* bare Cu(100), HfCl4 adsorbed on a full inhibitor layer of aniline (bound by aniline → C6H6N* + ½ H2; 3.9 per nm²), 1.01 nm² cell: r²SCAN+rVV10 nearest-neighbour distance from the molecule's Hf to inhibitor C 3.14 Å, height of the precursor Hf atom above the topmost heavy atom of the undisturbed layer 1.3 Å, net charge of the adsorbed molecule by Bader charge analysis -0.05 e